Calculated properties

Q: What does ωB97M-V/SMD//B3LYP-D4 give for the aqueous cleavage of the Si-Si bond of Si(OH)-Si at a corner of a ten-atom cage cut from silicon and capped with H, as on a (111) face (a cluster model of silicon) by water (helped by H3PO4) (with 3 extra explicit water molecules and 1 M etchant, via an associative route) (remark: this method missed its lab check)?
A: The gas-phase electronic energy component of the Gibbs free energy of activation at 25 °C is 14.1 kJ mol⁻¹, the continuum solvation contribution to the Gibbs energy of activation at 25 °C is 43.0 kJ mol⁻¹, the ΔZPE‡ at 25 °C is -9.1 kJ mol⁻¹, the finite-temperature enthalpy correction to the Gibbs free energy barrier (without ZPVE) at 25 °C is 0.9 kJ mol⁻¹ and the -TΔS term in the Gibbs free energy barrier at 25 °C is 53.7 kJ mol⁻¹.

Task: estimate the ωB97M-V/SMD//B3LYP-D4 result for the aqueous cleavage of the Ti-O bond of TiF3-OTi(OH)3 (a cluster model of TiO2) by HF with H3O⁺ (3 further explicit waters, etchant at 1 mol/L, its parts already together, a path on which the metal first binds the new group) (remark: this method missed its lab check; the metal has fewer neighbors than in many solids, so may react far more easily than its film; the metal may hold too few waters; ωB97M-V's barriers on metals are below measured ones; forms with a further bridge, which can be much lower, were left out).
Answer: gas-phase electronic energy component of the Gibbs free energy of activation at 25 °C 74.2 kJ mol⁻¹, continuum solvation contribution to the Gibbs energy of activation at 25 °C -23.2 kJ mol⁻¹, ΔZPE‡ at 25 °C -1.1 kJ mol⁻¹, finite-temperature enthalpy correction to the Gibbs free energy barrier (without ZPVE) at 25 °C -1.2 kJ mol⁻¹ and -TΔS term in the Gibbs free energy barrier at 25 °C 1.2 kJ mol⁻¹

Task: estimate the ωB97M-V/SMD//B3LYP-D4 result for the GeF3-NH2 + HF reaction in water (Ge–N cleavage, cluster model of an oxidized Ge nitride surface) (with 3 extra explicit water molecules and 1 M etchant, via an associative route) (remark: this method missed its lab check).
Answer: gas-phase electronic energy component of the Gibbs free energy of activation at 25 °C 102.4 kJ mol⁻¹, continuum solvation contribution to the Gibbs energy of activation at 25 °C -3.5 kJ mol⁻¹, ΔZPE‡ at 25 °C -6.3 kJ mol⁻¹, finite-temperature enthalpy correction to the Gibbs free energy barrier (without ZPVE) at 25 °C -1.4 kJ mol⁻¹ and -TΔS term in the Gibbs free energy barrier at 25 °C 2.0 kJ mol⁻¹

Q: What does ωB97M-V/SMD//B3LYP-D4 give for the aqueous cleavage of the Si-N bond of SiF3-N(CH3)SiH3 (a cluster model of SiCN) by water (helped by H3PO4) (3 further explicit waters, etchant at 1 mol/L, associative path) (remark: this method missed its lab check; ωB97M-V's Si-N barriers are far below those from measured etch rates)?
A: The gas-phase electronic energy component of the Gibbs free energy of activation at 25 °C is 87.8 kJ mol⁻¹, the continuum solvation contribution to the Gibbs energy of activation at 25 °C is -35.0 kJ mol⁻¹, the ΔZPE‡ at 25 °C is -3.6 kJ mol⁻¹, the finite-temperature enthalpy correction to the Gibbs free energy barrier (without ZPVE) at 25 °C is -0.2 kJ mol⁻¹ and the -TΔS term in the Gibbs free energy barrier at 25 °C is -0.8 kJ mol⁻¹.